{"formula": "Pd7AgAu4 intermetallic", "sg": "P-1", "xc": "r²SCAN", "worst-axis resistivity scaling figure of merit ρ_0 × λ [×10⁻¹⁶ Ω m²]": 17.2, "current spin polarisation P [%]": 13}
{"formula": "Zr4IrZn3 intermetallic", "sg": "Pmmm", "xc": "r²SCAN", "worst-axis resistivity scaling figure of merit ρ_0 × λ [×10⁻¹⁶ Ω m²]": 23.5}
{"formula": "rhodium platinum boride (RhPt4B3)", "sg": "Cc", "xc": "r²SCAN", "worst-axis resistivity scaling figure of merit ρ_0 × λ [×10⁻¹⁶ Ω m²]": 19.7}
{"formula": "MnNi2Pt", "sg": "I-4m2", "xc": "r²SCAN", "worst-axis resistivity scaling figure of merit ρ_0 × λ [×10⁻¹⁶ Ω m²]": 12.8}
{"formula": "LaPt2Ga2 intermetallic", "sg": "I4/mmm", "xc": "r²SCAN", "worst-axis resistivity scaling figure of merit ρ_0 × λ [×10⁻¹⁶ Ω m²]": 10.7}
{"formula": "Ba2MgAg2 intermetallic", "sg": "C2/m", "xc": "r²SCAN", "worst-axis resistivity scaling figure of merit ρ_0 × λ [×10⁻¹⁶ Ω m²]": 37.5}
{"formula": "CoNi intermetallic", "sg": "P-6m2", "xc": "r²SCAN", "worst-axis resistivity scaling figure of merit ρ_0 × λ [×10⁻¹⁶ Ω m²]": 6.76, "current spin polarisation P [%]": 47}
{"formula": "cesium ytterbium gallium telluride (CsYbGaTe3)", "sg": "Cmcm", "xc": "r²SCAN+rVV10", "worst-axis resistivity scaling figure of merit ρ_0 × λ [×10⁻¹⁶ Ω m²]": 731, "current spin polarisation P [%]": 31}
{"formula": "Pd3Cu2Zn4 intermetallic", "sg": "C2/m", "xc": "r²SCAN", "worst-axis resistivity scaling figure of merit ρ_0 × λ [×10⁻¹⁶ Ω m²]": 12.5}
{"formula": "YZrRh", "sg": "P-62m", "xc": "r²SCAN", "worst-axis resistivity scaling figure of merit ρ_0 × λ [×10⁻¹⁶ Ω m²]": 21.2}
{"formula": "Ba2Pd6CuP", "sg": "R-3m", "xc": "r²SCAN", "worst-axis resistivity scaling figure of merit ρ_0 × λ [×10⁻¹⁶ Ω m²]": 118}
{"formula": "Nb2RhIr3", "sg": "Cmmm", "xc": "r²SCAN", "worst-axis resistivity scaling figure of merit ρ_0 × λ [×10⁻¹⁶ Ω m²]": 23.0}
{"formula": "Mg14GaSn intermetallic", "sg": "Amm2", "xc": "r²SCAN", "worst-axis resistivity scaling figure of merit ρ_0 × λ [×10⁻¹⁶ Ω m²]": 16.4}
{"formula": "NdRhZn intermetallic", "sg": "Pnma", "xc": "r²SCAN", "worst-axis resistivity scaling figure of merit ρ_0 × λ [×10⁻¹⁶ Ω m²]": 37.9}
{"formula": "ScMg2Ni intermetallic", "sg": "I4/mmm", "xc": "r²SCAN", "worst-axis resistivity scaling figure of merit ρ_0 × λ [×10⁻¹⁶ Ω m²]": 13.9}
{"formula": "titanium niobium sulfide (TiNbS4)", "sg": "P2/m", "xc": "r²SCAN+rVV10", "worst-axis resistivity scaling figure of merit ρ_0 × λ [×10⁻¹⁶ Ω m²]": 138}
{"formula": "hexagonal VBaSe3", "sg": "P6_3/mmc", "xc": "r²SCAN", "worst-axis resistivity scaling figure of merit ρ_0 × λ [×10⁻¹⁶ Ω m²]": 53.8, "current spin polarisation P [%]": 91}
{"formula": "Ce5Si3", "sg": "I4/mcm", "xc": "r²SCAN", "worst-axis resistivity scaling figure of merit ρ_0 × λ [×10⁻¹⁶ Ω m²]": 40.1, "current spin polarisation P [%]": -41}
{"formula": "barium nickel germanide (BaNi2Ge2)", "sg": "I4/mmm", "xc": "r²SCAN", "worst-axis resistivity scaling figure of merit ρ_0 × λ [×10⁻¹⁶ Ω m²]": 30.0}
{"formula": "Mg6Ni2Rh intermetallic", "sg": "Immm", "xc": "r²SCAN", "worst-axis resistivity scaling figure of merit ρ_0 × λ [×10⁻¹⁶ Ω m²]": 21.4}
{"formula": "EuAuSn intermetallic", "sg": "Imm2", "xc": "r²SCAN", "worst-axis resistivity scaling figure of merit ρ_0 × λ [×10⁻¹⁶ Ω m²]": 123}
{"formula": "Ni3Cu intermetallic", "sg": "P-6m2", "xc": "r²SCAN", "worst-axis resistivity scaling figure of merit ρ_0 × λ [×10⁻¹⁶ Ω m²]": 12.4, "current spin polarisation P [%]": 55}
{"formula": "vanadium ruthenium carbide (V2RuC)", "sg": "R-3m", "xc": "r²SCAN", "worst-axis resistivity scaling figure of merit ρ_0 × λ [×10⁻¹⁶ Ω m²]": 14.4}
{"formula": "Sr2Pt3 intermetallic", "sg": "Immm", "xc": "r²SCAN", "worst-axis resistivity scaling figure of merit ρ_0 × λ [×10⁻¹⁶ Ω m²]": 51.4}
{"formula": "La2Ir3In5", "sg": "Cmc21", "xc": "r²SCAN", "worst-axis resistivity scaling figure of merit ρ_0 × λ [×10⁻¹⁶ Ω m²]": 71.6}
{"formula": "Y4Ru2CuZn intermetallic", "sg": "R-3m", "xc": "r²SCAN", "worst-axis resistivity scaling figure of merit ρ_0 × λ [×10⁻¹⁶ Ω m²]": 12.6}
{"formula": "copper germanide (Cu5Ge)", "sg": "C2/m", "xc": "r²SCAN", "worst-axis resistivity scaling figure of merit ρ_0 × λ [×10⁻¹⁶ Ω m²]": 9.60}
{"formula": "Nb12Sn3Sb", "sg": "Pmmm", "xc": "r²SCAN", "worst-axis resistivity scaling figure of merit ρ_0 × λ [×10⁻¹⁶ Ω m²]": 13.5}
{"formula": "FeCo2ZnC", "sg": "C2/m", "xc": "r²SCAN", "worst-axis resistivity scaling figure of merit ρ_0 × λ [×10⁻¹⁶ Ω m²]": 34.0}
{"formula": "CuMgIn4S8", "sg": "R3m", "xc": "r²SCAN", "worst-axis resistivity scaling figure of merit ρ_0 × λ [×10⁻¹⁶ Ω m²]": 77.0, "current spin polarisation P [%]": -100}
{"formula": "Mg2FeIrGe2", "sg": "Ibam", "xc": "r²SCAN", "worst-axis resistivity scaling figure of merit ρ_0 × λ [×10⁻¹⁶ Ω m²]": 89.1}
{"formula": "Co2Ga5 intermetallic", "sg": "P6_3/mmc", "xc": "r²SCAN", "worst-axis resistivity scaling figure of merit ρ_0 × λ [×10⁻¹⁶ Ω m²]": 66.1}